{"formula": "V_O with added N near the a-HfO2/a-InGa3Zn2O8 interface", "case": "in the amorphous HfO2, 2.0 Å away from interface 1", "xc": "HSE06 hybrid DFT", "remark": "one site in one model; one charge is only metastable; the defect moves or rebonds away from this site; includes a wider rearrangement of the stack; this method missed its lab check", "(+4/+3) charge transition level above the VBM of amorphous InGa3Zn2O8 [eV]": 3.08, "(+3/+2) charge transition level above the VBM of amorphous InGa3Zn2O8 [eV]": 3.36}
{"formula": "interstitial O near the interface of amorphous Al2O3 on amorphous InGa3Zn2O8", "case": "0.8 Å into the amorphous InGa3Zn2O8 from interface 1, bonded to 1 O + 1 Zn at charge +1, bonded to 1 Al + 1 Ga + 1 Zn at charge -2", "xc": "HISS", "remark": "one site in one model; a metastable level in HSE06; the glass itself may hold the carrier; includes a wider rearrangement of the stack; the defect moves or rebonds away from this site; its depth differs with its charge; the same calculation in HSE06 missed its lab check", "(0/-1) charge transition level above the VBM of amorphous InGa3Zn2O8 [eV]": 3.16}